{"formula": "tetragonal C12A7", "sg": "I-4, no. 82", "xc": "r²SCAN", "centre of the most intense infrared absorption band [cm⁻¹]": 838, "intensity of the strongest IR band [km/mol]": 3837, "IR intensity summed over all modes [km/mol]": 35477, "highest longitudinal-optic (LO) polar mode frequency [cm⁻¹]": 935}